DFT results

Q: What does r2SCAN meta-GGA give for (Ca, Nb):ZrO2, antipolar orthorhombic Pbca, Ca/(all cations) = 3.12%, Nb/(all cations) = 6.25% (zero external stress, random alloy modelled by one Zr29Nb2CaO64 SQS) (remark: not checked against measurements)?
A: The ΔE relative to the polar Pca2_1 phase is -9.9 meV per formula unit.

Q: What does GGA-PBEsol give for P42/nmc tetragonal Hf0.5Zr0.5O2 containing 6.25% aluminum and 6.25% phosphorus on the metal sites (zero external stress, random alloy modelled by one Hf14Zr14Al2P2O64 SQS) (remark: the same calculation in r2SCAN+rVV10 missed its lab check; the tetragonal cell is distorted, and is tetragonal only on average)?
A: The ΔE relative to the polar Pca2_1 phase is -93.3 meV per formula unit.

Task: estimate the HSE06 on r2SCAN+rVV10 geometries result for Gd-doped Pbcn Hf0.75Zr0.25O2 (6.25 cat.% Gd) with compensating O vacancies on 1.56% of O sites (zero external stress, random alloy modelled by one Hf23Zr7Gd2O63 SQS) (remark: not checked against measurements).
Answer: ΔE relative to the polar Pca2_1 phase 43.7 meV per formula unit

Q: What does DFT-LDA give for (Sr, Mo):HfO2, antipolar orthorhombic Pbca, Sr/(all cations) = 3.12%, Mo/(all cations) = 3.12% (zero external stress, random alloy modelled by one Hf30SrMoO64 SQS) (remark: not checked against measurements)?
A: The ΔE relative to the polar Pca2_1 phase is -20.9 meV per formula unit.

Task: estimate the r2SCAN meta-GGA result for non-polar orthorhombic (Pbcn) HfO2 with La on 12.5% of the cation sites and compensating vacancies on 3.12% of the O sites, with the dopants clustered on neighbouring sites (stress-free, Hf28La4O62 cell) (remark: not checked against measurements; the polar phase is strongly distorted).
Answer: ΔE relative to the polar Pca2_1 phase 41.5 meV per formula unit

Task: estimate the GGA-PBEsol result for monoclinic (P21/c) HfO2 with Sc on 6.25% of the cation sites and Mo on 3.12% of the cation sites (stress-free, one quasi-random Hf29Sc2MoO64 cell) (remark: not checked against measurements).
Answer: ΔE relative to the polar Pca2_1 phase -59.5 meV per formula unit

Q: What does r2SCAN meta-GGA give for vacancy-compensated Y-doped Hf0.25Zr0.75O2 in the antipolar Pbca structure, 6.25% Y on cation sites, 1.56% V_O on O sites (zero external stress, random alloy modelled by one Zr23Hf7Y2O63 SQS) (remark: not checked against measurements)?
A: The ΔE relative to the polar Pca2_1 phase is -7.6 meV per formula unit.

Q: What does GGA-PBEsol give for P42/nmc tetragonal HfO2 containing 12.5% aluminum and 6.25% molybdenum on the metal sites (zero external stress, random alloy modelled by one Hf26Al4Mo2O64 SQS) (remark: the same calculation in r2SCAN+rVV10 missed its lab check; the tetragonal cell is distorted, and is tetragonal only on average)?
A: The ΔE relative to the polar Pca2_1 phase is -34.5 meV per formula unit.

Task: estimate the r2SCAN meta-GGA result for non-polar orthorhombic (Pbcn) HfO2 with N on 1.56% of the anion sites and F on 1.56% of the anion sites (variable-cell relaxation to zero stress, Hf32O62NF supercell) (remark: not checked against measurements).
Answer: ΔE relative to the polar Pca2_1 phase 30.2 meV per formula unit

Q: What does DFT-LDA give for P42/nmc tetragonal ZrO2 containing 6.25% magnesium and 12.5% tantalum on the metal sites (zero external stress, random alloy modelled by one Zr26Ta4Mg2O64 SQS) (remark: the same calculation in r2SCAN+rVV10 missed its lab check)?
A: The ΔE relative to the polar Pca2_1 phase is 14.4 meV per formula unit.

Q: What does r2SCAN+rVV10 give for tetragonal (P42/nmc) HfO2 with Ba on 3.12% of the cation sites and Nb on 6.25% of the cation sites (stress-free, one quasi-random Hf29Nb2BaO64 cell) (remark: this method missed its lab check; the tetragonal cell is distorted, and is tetragonal only on average)?
A: The ΔE relative to the polar Pca2_1 phase is 43.1 meV per formula unit.

Q: What does r2SCAN+rVV10 give for t-phase Hf0.5Zr0.5O2 (P42/nmc) doped with 12.5% Y (cation-site basis) and 6.25% F (anion-site basis) (zero external stress, random alloy modelled by one Hf14Zr14Y4O60F4 SQS) (remark: this method missed its lab check)?
A: The ΔE relative to the polar Pca2_1 phase is 34.2 meV per formula unit.